Calculated properties

BLYP predicts that Cd₄ZnSeS₄ [#8] has a calculated band-gap energy of 0.85 eV.